Formula & Symmetry & System & Theory & Result \\
\hline
ordered LuTe0.5S0.5 & R3m, rhombohedral & - & BEEF-vdW & softest optical mode frequency at q = 0 (negative if unstable) 94.47 cm-1 \\
Nb2Ru3Co & R-3m & - & HSE03 & softest optical mode frequency at q = 0 (negative if unstable) -149.8 cm-1 \\
BIn3NSb3 & R3m, rhombohedral & - & DFT-PBEsol & softest optical mode frequency at q = 0 (negative if unstable) 23.89 cm-1 \\
MoSi2-type Ti2Pd & I4/mmm & -1.5% biaxial strain in the (100) plane & hybrid DFT (HSE06) & softest optical mode frequency at q = 0 (negative if unstable) 155.8 cm-1 \\
Au2SiSe3 & Cmc21 & - & PET-OMAD-S (machine-learned potential) & softest optical mode frequency at q = 0 (negative if unstable) 31.90 cm-1 \\
Al3NbO7 & Cmcm, orthorhombic & - & SevenNet-l3i5 (machine-learned potential) & softest optical mode frequency at q = 0 (negative if unstable) -225.6 cm-1 \\
IPS & C2/m, monoclinic & - & rVV10 & softest optical mode frequency at q = 0 (negative if unstable) -163.0 cm-1 \\
AlPSeZn & R3m, rhombohedral & - & DFT-PBEsol & softest optical mode frequency at q = 0 (negative if unstable) 76.95 cm-1; mean electronic dielectric constant ε∞ 7.781; average lattice thermal conductivity at 300 K 21.73 W/(m K); 300 K lattice thermal conductivity (LTC) transverse to the c axis 23.16 W/(m K); κL along the c axis at 300 K 18.86 W/(m K); Tr(κL)/3 at 300 K with zero isotopic mass variance 22.95 W/(m K) \\